r²SCAN predicts that SnO, doped with 10^19.7 cm⁻³ Na, grown at 400 °C with anion share 1 has a log₁₀ of the valence-band hole concentration in cm⁻³ of 19.72, a log10 of the solubility limit in cm⁻³ of 19.53 and a dopant chemical potential relative to saturation of 0.0426 eV.